Simulation summary

When nickel replacing aluminum (Ni_Al) in w-AlN (charge 0, spin 3/2, about C3v symmetry, nucleus: Al with 4 N at 1.88 to 1.90 Å, 3.11 Å from the atom with the most spin, mean of 6 alike) is calculated with PBEsol on HSE06 geometries, the e²qQ/h of ²⁷Al is 1.33 MHz and the Voronoi spin population of the atom is 0.010 electrons.